Calculations on an O vacancy with added N near the interface of amorphous Al2O3 on amorphous InGa3Zn2O8 (0.8 Å into the amorphous InGa3Zn2O8 from interface 2) with r2SCAN (remark: one site in one model; the glass itself may hold the carrier; includes a wider rearrangement of the stack; the same calculation in HSE06 missed its lab check) yield an E(+4/+3) − EV, with EV of amorphous InGa3Zn2O8 of 0.32 eV and an E(+3/+1) − EV, with EV of amorphous InGa3Zn2O8 of 0.49 eV.

Calculations on an O-vacancy complex with 2 N in place of 2 neighboring O, near the interface between amorphous HfO2 and the amorphous InGa3Zn2O8 beneath it (depth in a-InGa3Zn2O8 = 0.7 Å, relative to interface 1) with HSE06 (remark: one site in one model; the defect moves or rebonds away from this site; includes a wider rearrangement of the stack; this method missed its lab check) yield an E(+4/+3) − EV, with EV of amorphous InGa3Zn2O8 of 1.80 eV.